{"compound": "antimony grain-boundary diffusion along the CSL Σ5 (310)[001] symmetric tilt boundary in face-centred cubic rhodium", "method": "RPBE", "remark": "the same calculation in r2SCAN missed its lab check", "migration barrier of the Sb_Rh–V_Rh complex in the [001] direction [eV]": 1.18, "migration barrier of the Sb_Rh–V_Rh complex in the [1-30] direction [eV]": 1.21, "energy barrier for Sb interstitial or interstitialcy migration along [1-30] [eV]": 0.57}